Computed values

At the LAK on r2SCAN geometries level, an O atom (bonded to 2 In and 2 Zn; 3.48 Å from the defect) at interstitial H (charge -1; as H on metal; nearest metals In at 1.8 Å, In at 2.0 Å, In at 3.3 Å, Zn at 3.4 Å and Ga at 3.4 Å) in a-InGaZnO4 (low density, 5.53 g/cc) (remark: such values missed their lab check; a learned potential made the glass; usually not the lowest form at this charge) shows a ¹⁷O C_Q of 3.21 MHz.
At the ωB97M-V//ωB97X-D3(BJ) level, cleavage of the MoH–O bond in gas-phase Mo(O)H (remark: not checked against measurements) shows a bond dissociation energy (BDE) at 0 K of 5.80 eV.
According to LAK on r2SCAN geometries, an O atom (bonded to 1 In and 2 Ga at 1.83 to 2.06 Å) in amorphous In-Ga-Zn oxide (In:Ga:Zn = 1:4:1) (defect-free, quenched sample 1) (remark: such values missed their lab check; a learned potential made the glass; the sign means little, as η is near 1) has a ¹⁷O C_Q of 4.09 MHz.
At the ωB97M-V//ωB97X-D3(BJ) level, the gas-phase dissociative electron attachment e⁻ + AuMe(N2) → Au(N2) + CH3⁻ (remark: not checked against measurements; a ligand is only loosely held, with no true bond) shows a thermodynamic energy threshold E_thr at 0 K of 3.04 eV.
According to r2SCAN+rVV10, the band of the antisymmetric C-H stretch of CH3 bonded to N (the higher in wavenumber of 2 such; 3 modes per cell) at the reacting site after the step Ge-H* + Hf(NMe2)4 → Ge-Hf(NMe2)3* + HNMe2 on Ge(100)-(2×1), with one H on each dimer atom (1.3 nm² cell) (remark: not checked against measurements; this method's intensities are noisy on Si and Ge, and weak ones by twofold or more; the product may have lower forms) has a per-cell infrared absorption intensity for light polarized normal to the surface of 8.1 km/mol.
At the RPBE ΔSCF on r2SCAN+rVV10 geometries level, a Cl atom (in Cl3MoO; bonded to Mo, and to Cu of the surface; one of 2 alike) of the adsorbed product of the step MoOCl4 → MoOCl3* + Cl* on pristine copper (111) substrate (at a coverage of 1.14/nm²) (remark: not checked against measurements; may be in another magnetic state; the product may have lower forms) shows a Cl 2p3/2 BE shift (after adding the work function of the surface without adsorbates, reference: Cl attached to Mo in MoOCl4 vapor) of -2.75 eV.
According to DFT-PBEsol, OsAl (Pm-3m, no. 221) has an a-axis lattice constant of 2.993 Å. When OsAl (Pm-3m) is measured, a = 3 Å (CsCl type, 298 K).
At the rev-vdW-DF2 level, the reaction MoO2Br2* + SiH3* → MoO2Br* + SiH3Br* on Mo(110) (remark: this method missed its lab check; a much lower path may exist; only an estimate, as no saddle converged; further bonds break past the saddle) shows an activation energy relative to the separately adsorbed reactants of 4.68 eV.
According to DFT-HSE06, an oxygen divacancy in A-type La2O3 (charge -3, spin 3/2, on the O site with 4 La at a mean 2.39 Å and the O site with 4 La at a mean 2.39 Å, about C2h symmetry, nucleus: La with 5 O at 2.40 to 2.90 Å, with the most spin, mean of 2 alike) (remark: hardly checked against measurements for such a metal; the ground state is unsure; the orbital term is left out, and may be large; the isotropic part lacks core polarization) has a ¹³⁹La A-tensor principal component (smallest in magnitude) of 127 MHz, an intermediate-magnitude principal value of the ¹³⁹La hyperfine tensor of 131 MHz and a largest-magnitude principal value of the HFC tensor A(¹³⁹La) of 146 MHz.
At the harmonic transition-state theory on r2SCAN+rVV10//rev-vdW-DF2 level, the reaction RhCp(CO)2* → Rh(cyclo[CCHCHCHCH])(CO)2* + H* on Rh(111) precovered with 10.2 O per nm² (1.57 nm² surface supercell) (remark: the same calculation in rev-vdW-DF2 missed its lab check on clean surfaces' barriers; the slab's lower magnetic state isn't used; may be too fast, as any rise to the separated fragments isn't counted) shows a 200 °C forward rate constant, log10(k/s⁻¹) of -1.9, a 300 °C forward rate constant, log10(k/s⁻¹) of 0.7, a 400 °C forward rate constant, log10(k/s⁻¹) of 2.5 and a log10 of the reactive sticking coefficient at 300 °C, neglecting site blocking by the layer of 0.0.
At the DFT (LDA) level, wurtzite AlN with La on 16.7% of the cation sites ((0001) film at 0% biaxial strain, one quasi-random Al40La8N48 cell, uniform polarization reversal through the layered hexagonal structure) (remark: not checked against measurements) shows a ΔE_sw (switching barrier) of 424.4 meV per formula unit, an energy offset of the reversed-polarization state from the starting state, without dopant migration of 10.9 meV per formula unit and a spontaneous polarization P_s (half the switched charge along c) of 123.1 μC cm⁻².
At the DD-PBE0 level, substitutional hydrogen on an oxygen site, H_O, in amorphous indium gallium zinc oxide (In:Ga:Zn = 1:3:6) (remark: a learned potential made the glass; not checked against measurements) shows a standard deviation of the per-H reaction energy for H uptake by the vacancy from H2 gas across sites, charge state 0 when empty, +1 when filled, E_F at the conduction band minimum of 0.30 eV and a standard deviation of the per-H reaction energy for H uptake by the vacancy from H2 gas across sites, charge state +2 when empty, +1 when filled, E_F at the conduction band minimum of 0.47 eV.
At the ωB97M-V/SMD//B3LYP-D4 level, the third intermediate in the aqueous cleavage of the Sb-O bond of Sb(OH)2-OSb(OH)2 (a cluster model of the native oxide of a III-V compound of Sb) by F⁻ (3 further explicit waters, etchant at 1 mol/L, associative path; at this point: adduct) shows a Wiberg bond order between the central Sb and the leaving O of 0.19, a q_IAO(central Sb) of 1.56 e, a net atomic charge of the leaving O from IAO population analysis of -0.90 e and a Sb–F Wiberg index for the newly created bond of 0.42.
According to PBEsol (partly with r2SCAN force constants) + T-matrix and Boltzmann transport, a nickel-for-gallium substitution in hexagonal GaN (charge q = 0, 2S = 3, n_def = 1×10²⁰ cm⁻³, direction-averaged) (remark: the same calculation in r2SCAN missed its lab check; leaves out scattering by the defect's spin or reorientation) has a κ_L at 200 K of 319 W m-1 K-1, a κ_L at 400 K of 141 W m-1 K-1 and a κ_L at 600 K of 90.2 W m-1 K-1.
According to DFT-HSE06, an iron-for-titanium substitution in rutile TiO2 (P42/mnm, no. 136) (charge +1, spin 3/2, about C2v symmetry, nucleus: O with 3 Ti at 1.88 to 2.20 Å, 4.34 Å from the atom with the most spin) (remark: this charge is never the stable one; the ground state is unsure) has a ¹⁷O principal hyperfine coupling constant (smallest in magnitude) of 0.05 MHz, a ¹⁷O principal hyperfine coupling constant (middle by magnitude) of -0.09 MHz, a principal component of A(¹⁷O) with the largest absolute value of 1.40 MHz and an A_iso^core(¹⁷O) of -0.39 MHz.
According to rev-vdW-DF2, CHC on (131)-oriented C54 TiSi2 with a mixed Si/Ti terminating layer (crystal axes chosen so that a < b < c) has a net Bader charge of the adsorbate of -2.16 e, a ΔWF on adsorption, 1.11 nm² per adsorbate of 0.06 eV and a highest-frequency harmonic mode of the adsorbate of 2862 1/cm.